Simulation summary

We ran r2SCAN+rVV10 on the (10-10) surface of Li3Zn2Sn4 in P63/mmc and found that its specific surface energy is 0.92 J m-2.
We ran r2SCAN+rVV10 on the (1 1 1) face of OTi₃Zn₂ in No. 213 and found that its specific surface energy is 2.24 J m-2.
We ran an independent-particle absorption spectrum (r2SCAN+rVV10, shifted to G0W0's gap) on ZnAl2Se4 in I-4 and found that its Abbe no. is 21.0, its photon energy at α = 1 × 10⁴ cm⁻¹ is 4.00 eV, its independent-particle birefringence Δn in the long-wavelength limit is 0.001, its variation of the optical absorption onset with polarisation is 0.03 eV, its n(0) (IPA) is 2.31 and its ε∞ (IPA) is 5.35.
When GaO₅SrTa in No. 15 is calculated with r2SCANh, of the electrons alone, at long wavelengths, the birefringence magnitude is 0.052 and the refr. index is 1.926.